DFT results

HfGeO4 (Cmmm); PET-OMAD-S (machine-learned potential); isotropic shear modulus μ (Hill approximation) 111.0 GPa; VRH Young's modulus 285.3 GPa; Hill-averaged Poisson ratio 0.285; longitudinal acoustic velocity (polycrystalline average) 6.796 km s⁻¹; vt (polycrystal) 3.728 km s⁻¹; elastic-constant Debye temperature TD 557.8 K
Ca₂CdIn (P4/mmm); PET-OMat-S (machine-learned potential); isotropic shear modulus μ (Hill approximation) 18.59 GPa; VRH Young's modulus 46.78 GPa; elastic constant C11 44.31 GPa; elastic constant C12 23.71 GPa; elastic constant C13 27.59 GPa; elastic constant C33 44.36 GPa
AgLiMoO₄ (I4̄); SevenNet-0 (machine-learned potential); isotropic shear modulus μ (Hill approximation) 8.56 GPa; VRH Young's modulus 23.66 GPa; elastic constant C11 42.55 GPa; elastic constant C12 23.99 GPa; elastic constant C13 31.53 GPa; elastic constant C33 43.01 GPa
Hg2Sn2As3Sb (C2); r²SCAN; isotropic shear modulus μ (Hill approximation) 23.44 GPa; VRH Young's modulus 61.06 GPa; Hill-averaged Poisson ratio 0.302; longitudinal acoustic velocity (polycrystalline average) 3.486 km s⁻¹; vt (polycrystal) 1.856 km s⁻¹; elastic-constant Debye temperature TD 198.6 K
P₂SiTa (Amm2); PET-OMAD-S (machine-learned potential); isotropic shear modulus μ (Hill approximation) 67.32 GPa; VRH Young's modulus 174.4 GPa; Hill-averaged Poisson ratio 0.295; longitudinal acoustic velocity (polycrystalline average) 5.619 km s⁻¹; vt (polycrystal) 3.029 km s⁻¹; elastic-constant Debye temperature TD 405.2 K
Ag₂InO₄Sc (P3̄m1); GGA-PBEsol; isotropic shear modulus μ (Hill approximation) 35.78 GPa; VRH Young's modulus 98.36 GPa; elastic constant C11 190.2 GPa; elastic constant C12 71.53 GPa; elastic constant C13 91.01 GPa
PCl3 (P63); rVV10; isotropic shear modulus μ (Hill approximation) 4.18 GPa; VRH Young's modulus 10.93 GPa; elastic constant C11 15.10 GPa; elastic constant C12 5.50 GPa; elastic constant C13 8.29 GPa
Ta4Pd5Pt (Cmmm); MACE-MPA-0 (machine-learned potential); isotropic shear modulus μ (Hill approximation) 68.07 GPa; VRH Young's modulus 183.0 GPa; maximum phonon frequency at Γ (simulation cell) 173.5 1/cm; enthalpy of mixing ΔH_mix from the I4/mmm end members Ta₂Pd₃ and Ta₂Pt₃ -19.56 meV/atom; Hill-averaged Poisson ratio 0.344; longitudinal acoustic velocity (polycrystalline average) 4.400 km s⁻¹